When vacancy-compensated Gd-doped Pca2₁ Hf₀.₅Zr₀.₅O₂, Gd on 12.5% of cation sites and vacancies on 3.12% of O sites ((111) film with ε_xx = ε_yy = +2% in the film plane, one quasirandom Hf₁₄Zr₁₄Gd₄O₆₂ supercell, monodomain, index 1 for the long axis, index 3 for the polarization direction relative to fluorite) is calculated with r2SCAN+rVV10 (remark: not checked against measurements; the polar phase is strongly distorted), the piezoelectric coefficient e31 is -0.79 C/m², the piezoelectric coefficient e32 is -1.54 C/m², the piezoelectric coefficient e15 is 0.01 C/m² and the piezoelectric coefficient e24 is 0.99 C/m².
When WCl₅* dissociation to WCl₄* + Cl* at the (110) surface of tungsten is calculated with rev-vdW-DF2 (remark: this method missed its lab check; it probably has a faster way to split), the activation energy from the adsorbed reactant is 0.10 eV and the transition-state energy referenced to the vapour-phase reactant is -5.59 eV.
We ran r2SCAN+rVV10 on the reaction Si-N + HF → Si-F + H-N of one molecule with one Si-N bond in amorphous SiOCN (hydrogen content 11 at.%, cell composition Si₄₀O₄₀N₁₈C₁₀H₁₄) (one representative scissile bond of 1.72 Å making angles of 118° and 118° at N, first shells: 2 O and 2 N around the attacked Si, 3 Si around the leaving N) (remark: barely checked against measurements; the glass is a bond-switching model; other bonds change too; probably about 0.2 eV too low, to judge by coupled cluster on molecules; the highest of 2 saddles; the attacked bond doesn't fully break) and found that its relative TS energy ΔE_TS (w.r.t. the gas-phase reactant and guest-free glass) is 1.31 eV and its E_TS − E(lowest state of the molecule beside the bond) is 1.65 eV.
When Sb on N's site in wurtzite AlN (space group P63mc) (charge 0, atom: Al with 3 N at 1.87 Å and 1 Sb at 2.36 Å, 2.4 Å from the defect) is calculated with r2SCAN, the net Bader charge on Al in the ground state is 2.32 e and the shift in the QTAIM atomic charge of Al from its value in the defect-free crystal is -0.08 e.
When the reaction [CHO2]* + Ru(EtCp)2 → EtCp* + [CHO2]Ru(EtCp)* (Ru(EtCp)2 = bis(ethylcyclopentadienyl)ruthenium) at a full inhibitor layer of HCOOH (bound by HCOOH → CHO2* + ½ H2; 5.6 per nm²) on clean TiN(100) surface (lateral cell area 1.78 nm², under 10 Pa of gas) is calculated with transition-state theory on rev-vdW-DF2//r2SCAN+rVV10 (remark: not checked against measurements; from a constrained structure, not a true saddle; with estimated vibrations), the Arrhenius activation energy E_a with the adsorbed state as initial state, T = 250 °C is 3.81 eV, the common logarithm of the forward reaction rate coefficient (per second, from the adsorbed state) at 250 °C is -23.2 and the log10 of the reactive sticking probability at 250 °C is -35.7.
When O vacancy with added H near the amorphous Al₂O₃/amorphous In₃GaZn₂O₈ interface (1.3 Å from interface 1 on the amorphous In₃GaZn₂O₈ side) is calculated with r2SCAN (remark: one site in one model; a metastable level in HSE06; the glass itself may hold the carrier; the passivant doesn't stay bonded at the defect; the same calculation in HSE06 missed its lab check), the thermodynamic transition level ε(+2/+1) relative to the valence band maximum of amorphous In₃GaZn₂O₈ is 1.02 eV.
When the reaction Ru(C6H6)(chd)* → Ru(cyclo[CCHCHCHCHCH])(chd)* + H* on Ru(0001) precovered with 1.3 C6H6 per nm² (1.59 nm² cell, chd: 1,3-cyclohexadiene) is calculated with RPBE//rev-vdW-DF2 (remark: the barrier may be too high, as the path starts above the reactants' lowest state; any barrier to entering the layer is left out), the transition-state energy referenced to the vapour-phase reactant is 1.29 eV.
When Hf₀.₇₅Zr₀.₂₅O₂:Sr (6.25 cat%) in the monoclinic P21/c phase with compensating V_O on 3.12% of sites (zero pressure, one Hf₂₃Zr₇Sr₂O₆₂ SQS) is calculated with HSE06 (remark: not checked against measurements), the mean electronic dielectric constant is 4.22.